Simulation summary

r2SCAN predicts that CrFe₁₁Si₄ in R-3m has a nearest-neighbour bond length d(Cr–Fe) of 2.38 Å, a nearest-neighbour bond length d(Fe–Si) of 2.38 Å and a Fe–Fe nearest-neighbor distance of 2.42 Å. r2SCAN gives barium sulfate (BaSO₄) in P2₁/c a nearest-neighbour bond length d(S–O) of 1.48 Å and a nearest-neighbour bond length d(Ba–O) of 2.72 Å. r2SCAN gives ScMgPt in Cmcm a nearest-neighbour bond length d(Mg–Pt) of 2.77 Å and a nearest-neighbour bond length d(Sc–Pt) of 2.78 Å. r2SCAN+rVV10 gives Cs₂Sr₂USe₆ in C2/m a nearest-neighbour bond length d(U–Se) of 2.70 Å, a nearest-neighbour bond length d(Sr–Se) of 3.08 Å and a nearest-neighbour bond length d(Cs–Se) of 3.58 Å.